* amino-functionalized (001) facet of monoclinic-phase HfO2, carrying 3.8 NH2 bridges and 3.8 OH bridges per nm², O atom (in C5H7O2; bonded to C, and to Hf of the surface) of reacted acetylacetone (enol) (split into C5H7O2 (on Hf) and H (on N)), coverage 0.95 per nm²: r2SCAN+rVV10 (remark: the surface is metastable, as it has a lower form; other products may be lower) bond length O-C 1.24 Å, bond length O-Hf (to the surface) 2.22 Å, height above the adsorbate-free surface's top heavy atom 0.6 Å
* α-cristobalite SiO2(101) with 4.9 single silanols per nm², O atom (in C4H11OSi; bonded to C and Si; accepting 2 H bonds from O) of the adsorbed product of the step O-H* + SiMe3(OEt) → O-SiMe2(OEt)* + CH4, coverage 0.61 per nm²: r2SCAN+rVV10 (remark: the product may have lower forms) bond length O-C 1.45 Å, bond length O-Si 1.68 Å, shortest hydrogen-bond length from H to its acceptor (accepted from O) 1.84 Å, height above the adsorbate-free surface's top heavy atom 1.2 Å
* pristine (010) facet of Pnma NiSi (smallest lattice constant b), O atom (in C3H5O; bonded to C, and to Si of the surface; accepting an H bond from O) of reacted EtCOOH (split into C3H5O (on Ni and Si) and OH (on Si)), coverage 0.89 per nm²: r2SCAN+rVV10 (remark: the thin slab distorts; the surface is metastable, as it has a lower form; other products may be lower) bond length O-C 1.39 Å, bond length O-Si (to the surface) 1.69 Å, hydrogen-bond length from H to its acceptor (accepted from O) 2.04 Å, height above the adsorbate-free surface's top heavy atom 1.4 Å
* 4H-SiC in P63mc, interstitial O, 4H polytype, charge 0, Cs symmetry: r²SCAN bond length O-C (at the defect) 1.413 Å, net spin moment 0 μB
* β-Si3N4(0001) termination carrying 6.0 NH2 + 6.0 NH per nm², O atom (in C3H9AlNO; bonded to C and Al; accepting 2 H bonds from N) of the adsorbed product of the step N-AlMe(OiPr)* + NH3 → N-Al(NH2)(OiPr)* + CH4 (earlier: AlMe2(OiPr) monomer binds at N-H and loses Me as CH4), coverage 0.67 per nm²: r2SCAN+rVV10 (remark: the product may have lower forms) bond length O-C 1.43 Å, bond length O-Al 1.79 Å, shortest hydrogen-bond length from H to its acceptor (accepted from N) 1.90 Å, height above the adsorbate-free surface's top heavy atom 0.7 Å
* bare Pt(111), O atom (in C8H10O2Ru; bonded to C; one of 2 alike) of the adsorbed product of the step Ru(dmbd)(CO)3 → Ru(dmbd)(CO)2* + CO* (dmbd = 2,3-dimethylbutadiene), coverage 0.94 per nm²: r2SCAN+rVV10 (remark: the program warned about the relaxation's electronic state; the product may have lower forms) bond length O-C 1.17 Å, height above the adsorbate-free surface's top heavy atom 3.0 Å
* clean Ru(0001) surface, O atom (in C9H10O3Ru; bonded to C, and to Ru of the surface) of reacted tricarbonyl(2,3-dimethylbutadiene)ruthenium (split into C8H10O2Ru (on Ru) and CO (on Ru)), coverage 0.99 per nm²: r2SCAN+rVV10 (remark: other products may be lower) bond length O-C 1.26 Å, bond length O-Ru (to the surface) 2.17 Å, height above the adsorbate-free surface's top heavy atom 2.1 Å
* clean Mo(110) surface, O atom (in CO; bonded to C, and to Mo of the surface) of reacted CO2 (split into O (on Mo) and CO (on Mo)), coverage 0.89 per nm²: r2SCAN+rVV10 (remark: other products may be lower) bond length O-C 1.24 Å, bond length O-Mo (to the surface) 2.26 Å, height above the adsorbate-free surface's top heavy atom 2.2 Å
* TiN(111) slab capped by a complete O plane in place of the next N plane, with one O–H bond per three capping O atoms, O atom (bonded to C, and to Ti of the surface; accepting an H bond from O) of intact adsorbed hexafluoroacetylacetone (enol), coverage 1.08 per nm²: r2SCAN+rVV10 (remark: an idealized termination; a bond of the surface opens) bond length O-C 1.39 Å, bond length O-Ti (to the surface) 1.90 Å, hydrogen-bond length from H to its acceptor (accepted from O) 1.89 Å, height above the adsorbate-free surface's top heavy atom 2.4 Å
* gaseous pivalic acid (tBuCOOH), O atom (bonded to C), isolated molecule: r2SCAN+rVV10 bond length O-C 1.20 Å
* gaseous 2,2,6,6-tetramethyl-3,5-heptanedione (enol) (Hthd), O atom (bonded to C; accepting an H bond from O), isolated molecule: r2SCAN+rVV10 bond length O-C 1.25 Å, hydrogen-bond length from H to its acceptor (accepted from O) 1.49 Å
* TiSi2(001) (Strukturbericht C54, clean surface), O atom (bonded to C, and to Si and Ti of the surface) of intact adsorbed CF3COOH, coverage 0.64 per nm²: r2SCAN+rVV10 (remark: the thin slab distorts; the surface is metastable, as it has a lower form) bond length O-C 1.40 Å, bond length O-Si (to the surface) 1.84 Å, bond length O-Ti (to the surface) 2.32 Å, height above the adsorbate-free surface's top heavy atom 1.5 Å
* gaseous carbonyl fluoride (COF2), O atom (bonded to C), isolated molecule: r2SCAN+rVV10 bond length O-C 1.17 Å
* amorphous Al2O3 with a surface OH density of 7.2 nm⁻², O atom (bonded to C, and to Al of the surface) of intact adsorbed RuCpEt(CO)2, coverage 0.90 per nm²: r2SCAN+rVV10 (remark: one small patch, and a learned potential made the glass; the surface is metastable, as it has a lower form) bond length O-C 1.17 Å, bond length O-Al (to the surface) 2.20 Å, height above the adsorbate-free surface's top heavy atom 0.1 Å
* gaseous triethoxoaluminium (Al(OEt)3), O atom (bonded to C and Al; one of 3 alike), isolated molecule: r2SCAN+rVV10 bond length O-C 1.41 Å, bond length O-Al 1.68 Å
* clean (110) surface of InP, O atom (bonded to C, and to In of the surface) of intact adsorbed acetic acid, coverage 0.68 per nm²: r2SCAN+rVV10 bond length O-C 1.23 Å, bond length O-In (to the surface) 2.26 Å, height above the adsorbate-free surface's top heavy atom 1.0 Å
* p(2×2) asymmetric-dimer reconstruction of clean Si(100), O atom (bonded to C; 4.2 Å above the adsorbate-free surface's top heavy atom; one of 3 alike) of intact adsorbed Mo(CO)6, coverage 0.85 per nm²: r2SCAN+rVV10 (remark: at best metastable, as a reacted form is lower) bond length O-C 1.14 Å
* Ir(111) with one fcc-bound O atom per four top-layer Ir atoms (2×2 periodicity), O atom (in CO; bonded to C) of reacted CoCp(CO)2 (split into C6H5CoO (on Ir) and CO (on Ir)), coverage 0.98 per nm²: r2SCAN+rVV10 (remark: other products may be lower) bond length O-C 1.15 Å, height above the adsorbate-free surface's top heavy atom 1.9 Å
* bare NiAl(110), O atom (bonded to C; one of 2 alike) of intact adsorbed CoCp(CO)2, coverage 1.08 per nm²: r2SCAN+rVV10 bond length O-C 1.18 Å, height above the adsorbate-free surface's top heavy atom 2.6 Å
* gaseous bis(acetylacetonato)tin (Sn(acac)2), O atom (bonded to C and Sn; one of 4 alike), isolated molecule: r2SCAN+rVV10 bond length O-C 1.26 Å, bond length O-Sn 2.26 Å
* clean Cu(111) surface, O atom (bonded to C, and to Cu of the surface) of intact adsorbed benzaldehyde, coverage 1.14 per nm²: r2SCAN+rVV10 bond length O-C 1.27 Å, bond length O-Cu (to the surface) 2.03 Å, height above the adsorbate-free surface's top heavy atom 2.1 Å
* gaseous triisopropoxooxovanadium (VO(OiPr)3), O atom (bonded to C and V; one of 3 alike), isolated molecule: r2SCAN+rVV10 bond length O-C 1.43 Å, bond length O-V 1.77 Å